With r²SCAN, we obtain for a neutral Ge-on-Sn antisite in GeO<sub>8</sub>SiSn<sub>2</sub> (space group C2/m) (36-atom simulation cell) a mean outward displacement of first-shell atoms from the defect site of -0.114 Å and a displacement d<sub>max</sub> of the most displaced host atom of 0.131 Å. With GGA-PBE, we obtain for a neutral Ga vacancy in Al<sub>3</sub>GaN<sub>4</sub> (space group R-3m) (32-atom simulation cell) a mean outward displacement of first-shell atoms from the defect site of 0.081 Å and a displacement d<sub>max</sub> of the most displaced host atom of 0.081 Å. Calculations on a neutral Ge-on-Si antisite in Mg2GeSiN4 (space group P21) (32-atom cell, from the pure elements) with DFT-LDA yield a formation enthalpy of 2.51 eV. With GGA-PBE, we obtain for Cl<sub>2</sub>O<sub>16</sub>Pb<sub>6</sub>Ti<sub>3</sub>Zr<sub>3</sub> (space group Cm) (intermediate defect pair) a net magnetic moment of the simulation cell (spin only) of 1.997 Bohr magnetons and a maximum atom-resolved spin moment of 0.720 Bohr magnetons. Calculations on a Cl substitutional on S (next to 3 Ta) in MoS<sub>4</sub>Ta (space group P-6m2) (6.25% Cl-doped, under -1% (0001) epitaxial strain) with PBE+D3(BJ) yield a unit-cell parameter a of 3.194 Å, a lattice parameter c of 12.10 Å, an average of the 3 shortest interatomic distances from the doping site of 2.529 Å and a change in cell volume per atom of 0.562 %. With Stillinger-Weber (force field), we obtain for Cd<sub>4</sub>S<sub>2</sub>SeTe (space group Pm) a V/N of 27.6 Å³/atom. Calculations on ZrGa2-type Al<sub>2</sub>Ti(1 0 0) surface (5.9 Å thin film) with GGA-PBE yield a workfunction of 4.18 eV. Experimentally, LiNbO3 (R3c) has an electron affinity of 1.5 eV. Calculations on ferroelectric LiNbO<sub>3</sub>(11-20) surface (space group R3c) (7.7 Å thin film) with GGA-PBEsol yield an electron affinity χ of 4.53 eV.